First-principles data

low-density a-InGaZnO₄ model with ρ = 5.24 g·cm⁻³, O atom (neighbours Ga at 1.84 Å (which has 4 O), Zn at 1.94 Å (4 O), In at 2.08 Å (5 O); 3.29 Å from the defect) at an O vacancy (charge 0; the missing O was bonded to 1 In, 1 Ga and 1 Zn; nearest metals Zn at 1.6 Å, Ga at 1.8 Å, In at 2.5 Å, Zn at 2.6 Å and In at 3.1 Å)
functional: LAK ΔSCF on r2SCAN geometries
remark: not checked against measurements; a learned potential made the glass
ΔEB(O 1s) with respect to the pristine-film O average: -0.12 eV